First-principles data

Within HISS, the (010) orthorhombic Ag2SiSeTe2 surface (No. 36) (slab thickness = 3.7 Å) is found to have a calculated smallest direct gap of 2.794 eV. Within DFT-HSE06, the (010) orthorhombic Sr3Cu2O5 surface (No. 71) (slab thickness = 5.9 Å) is found to have a calculated smallest direct gap of 1.270 eV. Within DFT-r2SCAN, the (010) monoclinic InSeO3F surface (No. 11) (slab thickness = 10.2 Å) is found to have a calculated smallest direct gap of 4.095 eV. Within DFT-HSE06, K2LiScCl6 (I4/m) is found to have a calculated smallest direct gap of 5.509 eV. Within r2SCAN+D3(BJ), a nanosheet of monoclinic Hf2SeTe3 (No. 6) (number of layers: 1) (remark: doubtful: the gap is so narrow that the bands may be crossed or inverted) is found to have a calculated smallest direct gap of 0.156 eV. Tl2HgSiTe4 (I-42m) was studied in HISS, where its calculated smallest direct gap equals 0.949 eV and its hole mass (harmonic mean over directions) equals 0.363 m_e. the (11-20) rhombohedral InAl3Sb4 surface (No. 160) (slab thickness = 6.6 Å) was studied in DFT-HSE06, where its calculated smallest direct gap equals 0.780 eV. Within DFT (LDA), the (100) orthorhombic Cu2SiSe3 surface (No. 36) (slab thickness = 11.5 Å) is found to have a calculated smallest direct gap of 1.135 eV.